{"formula": "monoclinic ZrTi₂O₅", "sg": "C2/m", "xc": "r²SCAN+U", "maximum local magnetic moment [μ_B]": 0.65, "Js [T]": 0.00, "energetic preference for ferromagnetism over the lowest-lying alternative ordering [meV per magnetic atom]": -78}
{"formula": "monoclinic Li₂Y₂FeS₅", "sg": "P2₁/m", "xc": "DFT-r2SCAN", "maximum local magnetic moment [μ_B]": 2.96, "Js [T]": 0.00}
{"formula": "orthorhombic BaMnTaN₃", "sg": "Fddd", "xc": "DFT-r2SCAN", "maximum local magnetic moment [μ_B]": 3.89, "Js [T]": 0.00, "energetic preference for ferromagnetism over the lowest-lying alternative ordering [meV per magnetic atom]": -70}
{"formula": "monoclinic Ni₃SnO₅", "sg": "Cm", "xc": "r²SCAN+U+rVV10", "maximum local magnetic moment [μ_B]": 1.68, "Js [T]": 0.00, "energetic preference for ferromagnetism over the lowest-lying alternative ordering [meV per magnetic atom]": -44}
{"formula": "trigonal Fe₂ScF₉", "sg": "P3̄m1", "xc": "r²SCAN+U", "maximum local magnetic moment [μ_B]": 4.10, "Js [T]": 0.00, "energetic preference for ferromagnetism over the lowest-lying alternative ordering [meV per magnetic atom]": -85}
{"formula": "K2Na2Li2Co2O5", "sg": "P42/mnm", "xc": "r²SCAN+U", "maximum local magnetic moment [μ_B]": 2.30, "Js [T]": 0.00, "energetic preference for ferromagnetism over the lowest-lying alternative ordering [meV per magnetic atom]": -90}
{"formula": "monoclinic CoPd₅Pb₂Bi₂Se₄", "sg": "C2", "xc": "DFT-PBEsol", "remark": "the magnetic order is undecided", "maximum local magnetic moment [μ_B]": 0.66, "Js [T]": 0.00, "absolute value of the spin polarization at EF [%]": 0.00, "energetic preference for ferromagnetism over the lowest-lying alternative ordering [meV per magnetic atom]": -2}
{"formula": "orthorhombic YCoIn₂", "sg": "Imma", "xc": "DFT-r2SCAN", "remark": "the magnetic order is undecided", "maximum local magnetic moment [μ_B]": 1.94, "Js [T]": 0.00, "absolute value of the spin polarization at EF [%]": 0.00, "energetic preference for ferromagnetism over the lowest-lying alternative ordering [meV per magnetic atom]": -1}
{"formula": "trigonal K₄CaTi₄Te₉", "sg": "P3m1", "xc": "DFT-r2SCAN", "maximum local magnetic moment [μ_B]": 1.07, "Js [T]": 0.05, "absolute value of the spin polarization at EF [%]": 38, "energetic preference for ferromagnetism over the lowest-lying alternative ordering [meV per magnetic atom]": -4}
{"formula": "orthorhombic TaCoSi₂", "sg": "Pnma", "xc": "DFT-r2SCAN", "remark": "the magnetic order is undecided", "maximum local magnetic moment [μ_B]": 0.48, "Js [T]": 0.08, "absolute value of the spin polarization at EF [%]": 18, "energetic preference for ferromagnetism over the lowest-lying alternative ordering [meV per magnetic atom]": 1}
{"formula": "trigonal AlTi₂N₃", "sg": "P3̄m1", "xc": "DFT-r2SCAN", "maximum local magnetic moment [μ_B]": 0.06, "Js [T]": 0.06, "absolute value of the spin polarization at EF [%]": 10}
{"formula": "triclinic Al₅GeV₃SiO₁₆", "sg": "P1", "xc": "DFT-HSE06", "maximum local magnetic moment [μ_B]": 1.50, "Js [T]": 0.00, "energetic preference for ferromagnetism over the lowest-lying alternative ordering [meV per magnetic atom]": -16}
{"formula": "monoclinic ScMn₃P₃", "sg": "P2₁/m", "xc": "r²SCAN+rVV10", "maximum local magnetic moment [μ_B]": 2.83, "Js [T]": 0.00, "absolute value of the spin polarization at EF [%]": 0.00}
{"formula": "monoclinic Fe₂GeO₅", "sg": "Cc", "xc": "DFT-r2SCAN", "maximum local magnetic moment [μ_B]": 3.85, "Js [T]": 0.00, "energetic preference for ferromagnetism over the lowest-lying alternative ordering [meV per magnetic atom]": -186.4}
{"formula": "monoclinic MoMn₃AlAs₄", "sg": "Pm", "xc": "r²SCAN+rVV10", "remark": "the magnetic order is undecided", "maximum local magnetic moment [μ_B]": 4.10, "Js [T]": 0.24, "absolute value of the spin polarization at EF [%]": 25, "energetic preference for ferromagnetism over the lowest-lying alternative ordering [meV per magnetic atom]": -84}
{"formula": "orthorhombic CrSnF₇", "sg": "C222₁", "xc": "r²SCAN+U+rVV10", "maximum local magnetic moment [μ_B]": 2.40, "Js [T]": 0.00, "energetic preference for ferromagnetism over the lowest-lying alternative ordering [meV per magnetic atom]": -10}
{"formula": "triclinic Mn₂Fe₅", "sg": "P1̄", "xc": "DFT-r2SCAN", "maximum local magnetic moment [μ_B]": 3.58, "Js [T]": 1.73, "absolute value of the spin polarization at EF [%]": 28, "energetic preference for ferromagnetism over the lowest-lying alternative ordering [meV per magnetic atom]": -11}
{"formula": "monoclinic Cu₅GaO₄", "sg": "P2₁/m", "xc": "DFT-r2SCAN", "maximum local magnetic moment [μ_B]": 0.58, "Js [T]": 0.00, "absolute value of the spin polarization at EF [%]": 0.00, "energetic preference for ferromagnetism over the lowest-lying alternative ordering [meV per magnetic atom]": -17}
{"formula": "trigonal CoRu₂", "sg": "P3̄m1", "xc": "DFT-r2SCAN", "remark": "the magnetic order is undecided", "maximum local magnetic moment [μ_B]": 1.99, "Js [T]": 0.00, "absolute value of the spin polarization at EF [%]": 0.00, "energetic preference for ferromagnetism over the lowest-lying alternative ordering [meV per magnetic atom]": 0.0}
{"formula": "Ba2RuNbO6", "sg": "I41/amd", "xc": "DFT-r2SCAN", "maximum local magnetic moment [μ_B]": 0.60, "Js [T]": 0.09, "absolute value of the spin polarization at EF [%]": 100, "energetic preference for ferromagnetism over the lowest-lying alternative ordering [meV per magnetic atom]": 7}
{"formula": "monoclinic CuRuO₃", "sg": "P2/m", "xc": "DFT-r2SCAN", "remark": "the magnetic order is undecided", "maximum local magnetic moment [μ_B]": 0.84, "Js [T]": 0.00, "absolute value of the spin polarization at EF [%]": 0.00}
{"formula": "triclinic CoSbF₆", "sg": "P1̄", "xc": "r²SCAN+U+rVV10", "maximum local magnetic moment [μ_B]": 2.65, "Js [T]": 0.00, "energetic preference for ferromagnetism over the lowest-lying alternative ordering [meV per magnetic atom]": -13}
{"formula": "WMoN4", "sg": "P1", "xc": "DFT-r2SCAN", "maximum local magnetic moment [μ_B]": 0.88, "Js [T]": 0.00, "absolute value of the spin polarization at EF [%]": 6}
{"formula": "BaCo4O5", "sg": "I-4", "xc": "DFT-r2SCAN", "maximum local magnetic moment [μ_B]": 2.31, "Js [T]": 0.00, "energetic preference for ferromagnetism over the lowest-lying alternative ordering [meV per magnetic atom]": -88}